crystal; space group; case; theory; theoretical band gap [eV]
C2H8MnN2O4Te2; P21/c; at 8 GPa; r2SCAN meta-GGA; 1.69
Y2IrPd3; R-3m; external pressure of 4 GPa; HSE06 hybrid DFT; 0.00
Pt2Ni; P-3m1; -; HSE06 hybrid DFT; 0.00
FeCoAl2; P4/mmm; P4/mmm-type order, 67% pairs of dissimilar atoms; PBEsol+DMFT; 0.00
Ti2ZrGeO8; I-42m; -; r2SCAN meta-GGA; 3.13
Mn2FePtNi8; Cm; (100) plane strained biaxially by -0.8%; HISS; 0.00
NbP6O12; R-3; -; DFT-LDA; 0.00
V5Ni; P63/mmc; +3.6% shear strain between [1-100] and [0001]; r2SCAN meta-GGA; 0.00